[PBEsol] Al3GaP3Sb in No. 156: bulk modulus = 74 GPa
[r2SCAN] V6Al2C in Immm: bulk modulus = 194 GPa
[HSE06] SnAg4Au in No. 12: bulk modulus = 91 GPa
[PBEsol] HfZnAg2Te4 in No. 82: bulk modulus = 49 GPa
[PBEsol] Cu2AuLa in No. 160: bulk modulus = 91 GPa
[MACE-MPA-0 (machine-learned potential)] AlZr6C in No. 148: bulk modulus = 94 GPa
[r2SCAN] ZnMgSeTe in No. 9: bulk modulus = 49 GPa
[PET-OMAD-S (machine-learned potential)] B2 InRh: bulk modulus = 157 GPa